With r²SCAN, we obtain for orthorhombic zinc aluminum silicide ZnAl2Si2 (Pmm2, No. 25) a net magnetization of 0.00 Bohr magnetons per atom.
Calculations on tetragonal manganese iron nitride MnFe4N5 (I-4, No. 82) (double counting: fixed, bands: r2scan, kelvin: 600) with r²SCAN+DMFT at 600 K with a fixed double counting, paramagnetic yield a DMFT bandgap E_g in the PM phase of 0.0 eV, a largest screened local moment along one axis from paramagnetic DMFT of 0.78 μB and a largest equal-time local moment ⟨m_z²⟩^(1/2) from dynamical mean-field theory (DMFT) of 2.07 μB.
Calculations on monoclinic gallium oxide Ga4O3 (P21/c, No. 14) with r²SCAN+rVV10 yield a density ρ of 5.14 g cm⁻³, an energy relative to competing phases of 27 meV per atom, an atomization energy per atom of 4.47 eV atom⁻¹ and a Fermi-level density of states of 0.03 per eV per atom.
Calculations on monoclinic As2BaFeO8 (C2/m, No. 12) with r²SCAN+U yield a V/N of 14.2 Å^3/atom.
Calculations on Sr2GaTaO6 (I4/m) with HSE06 yield a theoretical direct band gap of 5.69 eV.
Calculations on trigonal Mg-Ni-Bi compound MgNi2Bi (P-3, No. 147) with r²SCAN+rVV10 (remark: the magnetic order is undecided) yield a net magnetization of 0.19 Bohr magnetons per atom.
With r²SCAN+U, we obtain for rhombohedral chromium molybdenum oxide CrMoO3 (R3c, No. 161) a net magnetization of 0.00 Bohr magnetons per atom.
Calculations on CoSn2 (I4/mcm) with r²SCAN yield a max. atomic moment of 0.59 μB, a μ_0M_s of 0.00 T, an unsigned degree of spin polarisation at E_F of 0.00 % and an energy advantage of parallel spin alignment over the best alternative arrangement of -18.3 meV per magnetic atom.
With r²SCAN, we obtain for CaSc5Ni3P3S3 (Cmc21) a density ρ of 4.21 g cm⁻³, an energy relative to competing phases of 45 meV per atom, an atomization energy per atom of 5.29 eV atom⁻¹ and a Fermi-level density of states of 0.37 per eV per atom.
With r²SCAN, we obtain for hexagonal La-Co-Sn compound LaCoSn (P63/mmc, No. 194) a max. atomic moment of 1.83 μB, a μ_0M_s of 0.00 T, an unsigned degree of spin polarisation at E_F of 0.00 % and an energy advantage of parallel spin alignment over the best alternative arrangement of -5 meV per magnetic atom.
Calculations on tetragonal calcium copper oxide CaCu2O2 (I41/amd, No. 141) with r²SCAN yield a V/N of 13.1 Å^3/atom.
Calculations on cubic Nb-Cr-Co compound NbCrCo2 (Fm-3m, No. 225) with r²SCAN yield a V/N of 13.2 Å^3/atom.